DFT results

1. CeAs₅ in #11, at p = 3 GPa: DFT (r2SCAN) theoretical energy band gap 0.0 eV
2. AgCu₂PTe₄ in #121: hybrid DFT (HSE06) theoretical minimum direct energy gap 0.676 eV
3. MgLa2O4 in Cmce, on the lattice of MgIn2O4: hybrid DFT (HSE06) CBM effective mass 0.65 m_e
4. Ca₂Ni₄AgBi₃ in #115: hybrid DFT (HSE06) theoretical energy band gap 0.0 eV
5. Pb₄CaTe₅ in #166: hybrid DFT (HSE06) theoretical minimum direct energy gap 1.413 eV
6. Kr (krypton) in #225, at p = 4 GPa: HSE06+D3 theoretical minimum direct energy gap 9.022 eV [measured: Kr (solid, Fm-3m) at ambient pressure: band gap = 11.6 eV (single crystal)]
7. Nb₂Re₂STe₇ in #156: r2SCAN+rVV10 (remark: doubtful: the cells may be in different spin or electronic states, so their differences needn't come from the stated change) spin polarization P close to the Fermi level 31.70 %
8. Ti₃FeTe₆ in #148: PET-OMat-S (machine-learned potential) heat of formation -0.6 eV per atom
9. CrAsSiO in #51: hybrid DFT (HSE06) theoretical energy band gap 0.0 eV
10. Bi₆O₈Se in #148: LAK CBM effective mass 0.52 m_e
11. Ag2Rh5 in I4/mmm: PET-OMat-S (machine-learned potential) elastic stiffness constant C44 78.98 GPa, Poisson's ratio from the Hill-averaged bulk and shear moduli 0.294, polycrystalline P-wave velocity 4.937 km/s, S-wave velocity of the polycrystalline material 2.666 km/s, Debye temperature ΘD from the average sound velocity 358.7 K
12. AgC₆F₅ (pentafluorophenylsilver) in #63, strained +1.12% in shear between [001] and [100]: r2SCAN+D3(BJ) direction-averaged hole mass mh (harmonic mean) 0.961 m_e, total energy per atom referenced to zero strain 0.026 meV/atom, shear component of the stress tensor 0.043 GPa
13. Ta₄AuC₂As in #187, -1.6% biaxial strain parallel to (0001): DFT (PBEsol) average DOS within approximately ±0.2 eV of the Fermi level 0.407 states/eV per atom, total energy per atom referenced to zero strain 5.848 meV/atom, average in-plane stress (tensile positive) -3.968 GPa
14. YRh2GaPb in P4/nmm: DFT (r2SCAN) average volume per atom 20 Å³/atom
15. V₁₀Ru in #12, -1% biaxial strain parallel to (001): DFT (PBEsol) average DOS within approximately ±0.4 eV of the Fermi level 1.275 states/eV per atom, total energy per atom referenced to zero strain 1.461 meV/atom, average in-plane stress (tensile positive) -1.949 GPa
16. Ta3C2 in Cmcm: DFT (PBEsol) theoretical energy band gap 0.0 eV